Simulation summary

Crystal & Symmetry & Functional & Field gradient Vzz (Rb) [×10²¹ V/m²] & Field gradient's asymmetry (Rb) & Quadrupole coupling size (Rb) [MHz] & Highest NQR line (Rb) [MHz] & Field gradient Vzz (Lu) [×10²¹ V/m²] & Field gradient's asymmetry (Lu) \\
\hline
RbLu2CuSe3S & Cmcm & r2SCAN meta-GGA & -1.75 & 0.06 & 5.66 & 2.83 & 2.14 & 0.01 \\